Simulation summary

Sc4Co2PtZn (R-3m, No. 166) by r2SCAN → number of electrons in occupied 3d states per Zn atom 9.9, centre of gravity of the occupied Zn 3d states with respect to the Fermi energy -7.24 eV
Sr2CaPd (Cmcm) by r2SCAN → number of electrons in occupied 4d states per Pd atom 9.7, centre of gravity of the occupied Pd 4d states with respect to the Fermi energy -2.90 eV
La2Ir2Al (Immm) by r2SCAN → number of electrons in occupied 3p states per Al atom 2.0, centre of gravity of the occupied Al 3p states with respect to the Fermi energy -3.04 eV
HfMoN2 (Pnma, No. 62) by r2SCAN → number of electrons in occupied 5d states per Hf atom 2.2, centre of gravity of the occupied Hf 5d states with respect to the Fermi energy -5.22 eV, number of electrons in occupied 4d states per Mo atom 4.6, centre of gravity of the occupied Mo 4d states with respect to the Fermi energy -4.12 eV, number of electrons in occupied 2p states per N atom 4.1, centre of gravity of the occupied N 2p states with respect to the Fermi energy -5.77 eV